r²SCAN predicts that a free-standing (110) slab, 3.05 nm thick, of Ag (space group Fm$\bar{3}$m, cubic) (thickness of 21 atomic planes) has an optimized spacing between layers 1 and 2, counted from the top surface of 1.325 angstrom, an optimized spacing between layers 2 and 3, counted from the top surface of 1.512 angstrom and an optimized spacing between layers 3 and 4, counted from the top surface of 1.435 angstrom.

r²SCAN predicts that a free-standing (10$\bar{1}$0) slab, 1.78 nm thick, of TaN (space group P$\bar{6}$m2, hexagonal) (thickness: 14 atomic layers, surfaces: nonequivalent, top termination: Ta) has an optimized spacing between layers 1 and 2, counted from the top surface of 0.869 angstrom, an optimized spacing between layers 2 and 3, counted from the top surface of 1.672 angstrom and an optimized spacing between layers 3 and 4, counted from the top surface of 0.856 angstrom.

r²SCAN predicts that a free-standing (111) slab, 1.12 nm thick, of IrAl (space group Pm$\bar{3}$m, cubic) (13-layer slab, Al-terminated on both sides) has an optimized spacing between layers 1 and 2, counted from the top surface of 0.864 angstrom, an optimized spacing between layers 2 and 3, counted from the top surface of 0.631 angstrom and an optimized spacing between layers 3 and 4, counted from the top surface of 1.097 angstrom.

r²SCAN predicts that a free-standing (10$\bar{1}$0) slab, 3.08 nm thick, of MoP (space group P$\bar{6}$m2, hexagonal) (thickness: 22 atomic layers, surfaces: nonequivalent, top termination: P) has an optimized spacing between layers 1 and 2, counted from the top surface of 1.034 angstrom, an optimized spacing between layers 2 and 3, counted from the top surface of 1.819 angstrom and an optimized spacing between layers 3 and 4, counted from the top surface of 0.930 angstrom.

r²SCAN predicts that a free-standing 1.12 nm thick (112) film of TaAs (space group I41md) (10 atomic layers, unlike faces with the top one Ta-terminated) (remark: magnetic here, unlike the bulk, perhaps spuriously) has a relaxed interlayer distance between layers 1 and 2 from the top (negative because their order is reversed) of -0.158 angstrom, an optimized spacing between layers 2 and 3, counted from the top surface of 2.071 angstrom and an optimized spacing between layers 3 and 4, counted from the top surface of 0.545 angstrom.

r²SCAN predicts that a free-standing (001) slab, 2.36 nm thick, of NbAs (space group I4$_1$md, tetragonal) (thickness: 16 atomic layers, surfaces: nonequivalent, top termination: Nb) (remark: magnetic here, unlike the bulk, perhaps spuriously) has an optimized spacing between layers 1 and 2, counted from the top surface of 0.762 angstrom, an optimized spacing between layers 2 and 3, counted from the top surface of 2.009 angstrom and an optimized spacing between layers 3 and 4, counted from the top surface of 0.979 angstrom.

r²SCAN gives a free-standing (0001) slab, 0.43 nm thick, of Os (space group P6$_3$/mmc, hexagonal) (thickness of 2 atomic planes) an optimized spacing between layers 1 and 2, counted from the top surface of 2.008 angstrom.

r²SCAN predicts that a free-standing 0.5 nm thick (111) film of TiSi2 (space group Fddd) (with a the shortest axis and c the longest, 8 atomic layers, both faces Si-terminated and cut 0.28 Å above the next Si layer) (remark: partly reconstructed from the ideal cut) has an optimized spacing between layers 1 and 2, counted from the top surface of 0.104 angstrom, an optimized spacing between layers 2 and 3, counted from the top surface of 1.434 angstrom and a relaxed interlayer distance between layers 3 and 4 from the top (negative because their order is reversed) of -0.336 angstrom.

r²SCAN predicts that a free-standing 0.84 nm thick (001) film of NiSi (space group Pnma) (12 atomic layers, both faces Si-terminated and cut 0.59 Å above the next Ni layer, with 5.9 H atoms/nm² adsorbed in an ordered layer on the top face) has an optimized spacing between layers 1 and 2, counted from the top surface of 0.705 angstrom, an optimized spacing between layers 2 and 3, counted from the top surface of 0.619 angstrom and an optimized spacing between layers 3 and 4, counted from the top surface of 0.440 angstrom.

r²SCAN predicts that a free-standing (001) slab, 0.99 nm thick, of Ru$_2$Si (space group Pnma, orthorhombic) (16-atomic-layer slab, Si-terminated on both sides, unrelaxed spacing of 0.24 Å to the subsurface Ru layer) has an optimized spacing between layers 1 and 2, counted from the top surface of 0.106 angstrom, an optimized spacing between layers 2 and 3, counted from the top surface of 0.846 angstrom and an optimized spacing between layers 3 and 4, counted from the top surface of 0.355 angstrom.

r²SCAN predicts that a free-standing 0.71 nm thick (111) film of Al3Sc (space group Pm-3m) (3 atomic layers, with 3.5 H atoms/nm² adsorbed in an ordered layer on the top face) has an optimized spacing between layers 1 and 2, counted from the top surface of 2.414 angstrom and an optimized spacing between layers 2 and 3, counted from the top surface of 2.432 angstrom.

r²SCAN predicts that a free-standing (110) slab, 0.27 nm thick, of Rh (space group Fm$\bar{3}$m, cubic) (thickness of 2 atomic planes) has an optimized spacing between layers 1 and 2, counted from the top surface of 0.922 angstrom.